Computed values

crystal & symmetry & theory & result \\
\hline
Mg$_{3}$AuGa & No. 12 & DFT-r2SCAN & DOS(E$_{F}$) (with SOC) 0.33 per eV per atom \\
MnMoSe$_{4}$ & No. 8 & r2SCAN with spin–orbit coupling & μ$_{orb}$ of Mn (spins ∥ b) 0.021 μB; μ$_{orb}$ of Mo (spins ∥ b) -0.018 μB; orbital contribution to the Mn magnetic moment with spins oriented along [−0.40 0 1] 0.030 μB; orbital contribution to the Mo magnetic moment with spins oriented along [−0.40 0 1] -0.019 μB \\
Zr$_{4}$TiGa$_{3}$ & No. 25 & DFT-r2SCAN & Ga–Ga nearest-neighbor distance 2.54 Å; minimum titanium–gallium bond distance d$_{min}$ 2.57 Å; minimum zirconium–gallium bond distance d$_{min}$ 2.82 Å; minimum zirconium–titanium bond distance d$_{min}$ 2.86 Å \\
MgCoIn & Pmmm & DFT-r2SCAN & ρλ along the worst axis 140 ×10⁻¹⁶ Ω m² \\
Pd$_{4}$Pt$_{2}$In & No. 12 & DFT-r2SCAN & C11 286 GPa; C12 174 GPa; C13 136 GPa; C22 243 GPa; C23 169 GPa; C33 262 GPa \\
SrLaAgS$_{3}$ & No. 12 & r2SCAN+rVV10 & m$_{e}$* along c 0.37 m₀; m$_{e}$* along b 0.40 m₀; m$_{e}$* (⊥ bc) 1.1 m₀ \\
HfPdCuSi$_{2}$ & No. 119 & DFT-r2SCAN & ρλ along the worst axis 17.0 ×10⁻¹⁶ Ω m² \\
K3UI2Cl6 & C2/m & r2SCAN+U shifted to the HSE06 gap & calculated offset of the absorption onset above the band gap 0.04 eV; direct absorption onset at α = 10 μm⁻¹ 1.81 eV; 589 nm absorption coefficient due to k-conserving transitions 19 per μm; limiting efficiency of a 0.5-micrometre-thick solar cell based on the direct absorption spectrum 26.8 % \\